{"formula": "ScSi2", "sg": "P6/mmm, No. 191", "xc": "DFT-PBEsol", "formation energy [eV per atom]": -0.5}
{"formula": "Li8Cu", "sg": "C2/m, No. 12", "xc": "PET-OMat-S (machine-learned potential)", "formation energy [eV per atom]": 0.0}
{"formula": "TaNiTe5", "sg": "Cmcm, No. 63", "xc": "BEEF-vdW", "formation energy [eV per atom]": -0.3}
{"formula": "SnSTe", "sg": "P3m1, No. 156", "xc": "LAK", "remark": "doubtful: it includes the strain energy of another functional's geometry", "formation energy [eV per atom]": -0.2}
{"formula": "CaAg2GeS3Se", "sg": "P2_1, No. 4", "xc": "optB88-vdW", "remark": "doubtful: it includes the strain energy of another functional's geometry", "formation energy [eV per atom]": -0.8}
{"formula": "ordered Cd0.2Hg0.8Se0.6S0.2Te0.2", "sg": "C222_1, No. 20", "xc": "DFT-HSE06", "formation energy [eV per atom]": -0.4}
{"formula": "Hf2WNi4Ge4", "sg": "Immm, No. 71", "xc": "DFT-HSE06", "formation energy [eV per atom]": -0.4}
{"formula": "Fe7Pt2Ni5", "sg": "P4/mmm, No. 123", "xc": "AM05", "remark": "doubtful: it includes the strain energy of another functional's geometry", "formation energy [eV per atom]": -0.1}